Calculated properties

With SOGGA, we obtain for tetragonal Pb2Pt(100) surface (space group No. 140) (d_slab = 13.9 Å) a calculated band gap E_g of 0.00 eV.
With DFT-r2SCAN, we obtain for orthorhombic Ca3BaSr2N2Sb2 (space group No. 69) a calculated band gap E_g of 0.38 eV.
With DFT-r2SCAN, we obtain for orthorhombic RuNaO2 (space group No. 58) a calculated band gap E_g of 0.00 eV.
Calculations on a (110) thin film of ZnTi2Ge3 (≈8-Å-thick layer with the outermost Ti substituted by Mn, indices in the ordered crystal's lattice basis) with DFT-HSE06 yield a calculated band gap E_g of 0.00 eV.
Calculations on tetragonal AlMn2Si(100) surface (space group No. 139) (d_slab = 3.7 Å) with HISS yield a calculated band gap E_g of 0.00 eV.
With r2SCAN+D3(BJ), we obtain for monoclinic Zr4O4TeS3 (space group No. 8) a calculated band gap E_g of 0.25 eV.
With DFT-HSE06, we obtain for hexagonal TaTi2(10-11) surface (space group No. 191) (d_slab = 6.8 Å) a calculated band gap E_g of 0.00 eV.
Calculations on hexagonal AlYMg(10-10) surface (space group No. 194) (d_slab = 8.7 Å) with DFT-HSE06 yield a calculated band gap E_g of 0.00 eV.
Calculations on HfTa2SnSe8 (space group P2/m) with HSE06+D3(BJ) yield a calculated band gap E_g of 0.00 eV.
Calculations on orthorhombic MoTa3(010) surface (space group No. 71) (d_slab = 9.2 Å) with DFT-r2SCAN yield a calculated band gap E_g of 0.00 eV.
With DFT-r2SCAN, we obtain for hexagonal OsHfAs(10-10) surface (space group No. 189) (d_slab = 22.5 Å) a calculated band gap E_g of 0.00 eV. In the lab, bulk OsHfAs (C22 (Fe2P type), P-62m) shows a band gap of 0 eV (a metal, no gap).
With sX-LDA, we obtain for the (001) surface of K2NiF4 (space group I4/mmm) (13.0 Å film) (remark: not the ground state) a calculated band gap E_g of 7.18 eV.